Calculated properties

BaTc2As2 (space group I4/mmm); r2SCAN; volumetric mass density 7.30 g cm⁻³; energy relative to the most stable decomposition products 81 meV/atom; cohesive energy per atom 4.69 eV per atom; N(EF) 0.51 per eV per atom
AuGaSn (space group P4/nmm); r2SCAN; volumetric mass density 9.69 g cm⁻³; energy relative to the most stable decomposition products 51 meV/atom; cohesive energy per atom 3.29 eV per atom; N(EF) 0.33 per eV per atom
Cs2Te3 (space group Cmc21); r²SCAN+rVV10; volumetric mass density 4.83 g cm⁻³; energy relative to the most stable decomposition products -15 meV/atom; cohesive energy per atom 2.74 eV per atom
ZrTaN3 (space group Pnma); r2SCAN; volumetric mass density 9.05 g cm⁻³; cohesive energy per atom 7.10 eV per atom